Calculated properties

ZnTeO3 (zinc tellurite) (R-3, no. 148) / r²SCAN+D4 / calculated band gap: 3.29 eV
Si(111) with coverages θ_H = 2/3 and θ_Cl = 1/3 at strain ε = +2% / VASP (HSE06) / electron affinity: 4.44 eV
Ba3AlN3 (P6_3/m, no. 176) / the study of doping limits (r²SCAN, against HSE06's band edges) / p-type doping limit above the valence-band top: 0.32 eV / n-type doping limit below the conduction-band bottom: -1.06 eV
K2Ac2Bi2O (I4/mmm) / r²SCAN+rVV10 / energy of formation: -1.46 eV per atom
rocksalt scandium nitride, (100)-oriented surface / PBE / work function: 3.52 eV
LaIr3B2 (P6/mmm, no. 191) / r²SCAN+rVV10 / net moment: 0.00 μB per atom
BaNiSi2 (Cmcm, no. 63) / r²SCAN / volume: 20.4 Å³ per atom
K2CoO2 (Ibam) / r²SCAN+U / energy of formation: -1.34 eV per atom